r2SCAN+rVV10 gives Rb3LaY2S6 (#12) an energy separation between the two highest valence bands of 0.00 eV. r2SCAN+SOC gives FrSc(CO3)2 (#15) a spin splitting ΔEVB of 0.00 meV, a linear-in-k valence-band spin-splitting parameter of 0.00 eV Å, a spin splitting of the conduction band of 0.00 meV and a k-linear conduction-band spin-splitting coefficient of 0.00 eV Å. r2SCAN meta-GGA predicts that Sr2Ag2Au (#12) has a Drude plasma energy ħΩ_p of 3.42 eV, a Fermi-surface rms average of vF of 5.30 ×10⁵ m/s, a resistivity–mean free path product (ρλ) of 24.6 ×10⁻¹⁶ Ω m², a smallest intraband plasma frequency of 3.04 eV, a maximum plasma energy ħω_p of 3.78 eV and a ρλ along the most favorable axis of 22.0 ×10⁻¹⁶ Ω m². r2SCAN meta-GGA gives TlPTeO5 (#2) an energy separation between the two highest valence bands of 0.26 eV. r2SCAN meta-GGA predicts that BiRuSe (P21/c) has a shear modulus of 74.5 GPa, a Young's modulus of 185 GPa, a Poisson's ratio (μ) of 0.24, a theoretical density of 10.2 g/cm3, a bulk modulus of 117 GPa and a universal elastic anisotropy (AU) of 0.32. r2SCAN+rVV10 shifted to the HSE06 gap gives lithium chloride monoammoniate (#36) a direct absorption onset at α = 1 μm⁻¹ of 6.68 eV, a theoretical onset–gap separation (E_onset − E_gap) of 0.11 eV, a direct absorption onset at α = 10 μm⁻¹ of 7.55 eV, an absorption coefficient at 589 nm from direct transitions of 0.00 per μm and an ideal solar cell efficiency for a 0.5 μm thick absorber with direct absorption only of 0.0 %. r2SCAN meta-GGA predicts that Zr8Rh3Ag (P4/mmm) has an avg. Bader charge (Zr) of 0.83 e, an avg. Bader charge (Rh) of -1.68 e and an avg. Bader charge (Ag) of -1.17 e. r2SCAN+rVV10 gives Y2P (R-3m) a single-crystal elastic constant C11 of 106 GPa, a single-crystal elastic constant C12 of 46.2 GPa, a single-crystal elastic constant C13 of 30.7 GPa, a single-crystal elastic constant C33 of 100 GPa, a single-crystal elastic constant C44 of 30.4 GPa and a single-crystal elastic constant C14 of -8.3 GPa. r2SCAN+U+rVV10 predicts that CsMnInBr4 (#11) has an average on-site plus induced spin moment μs per Mn of 5 μB. r2SCAN meta-GGA predicts that YCuAl2 (#63) has a bare conduction-electron plasma energy Ep of 5.29 eV, a smallest principal value of unscreened ħω_p of 4.41 eV, a lowest plasmon energy of 14.05 eV, a −ε′/ε″ (633 nm) of 0.04, an αs (opaque sample) of 40 % and a VLT (10 nm film) of 37 %. r2SCAN meta-GGA gives La2Ni4SnP3 (P-4m2) an avg. Bader charge (La) of 1.54 e, an avg. Bader charge (Ni) of -0.17 e, an avg. Bader charge (Sn) of 0.24 e and an avg. Bader charge (P) of -0.88 e. r2SCAN meta-GGA predicts that LaYNi2Si2 (#164) has a La 5d electron count per atom (filled states) of 2.2, an EF-referenced center of mass of the occupied La 5d partial DOS of -2.22 eV, a La 4f electron count per atom (filled states) of 0.2, an EF-referenced center of mass of the occupied La 4f partial DOS of -1.49 eV, an Y 4d electron count per atom (filled states) of 2.0 and an EF-referenced center of mass of the occupied Y 4d partial DOS of -2.40 eV. r2SCAN+rVV10 predicts that LaSb3 (#221) has a single-crystal elastic constant C11 of 73.5 GPa, a single-crystal elastic constant C12 of 59.2 GPa and a single-crystal elastic constant C44 of 28.2 GPa. r2SCAN+rVV10 gives C13H21NO3 (#4) an enthalpy of formation of -0.27 eV per atom. r2SCAN+rVV10 predicts that CsAgCaBr4 (P21/m) has an enthalpy of formation of -1.68 eV per atom. r2SCAN meta-GGA predicts that Rh6Ga5Ge (Cmmm) has a volume of 13.7 Å³ per atom.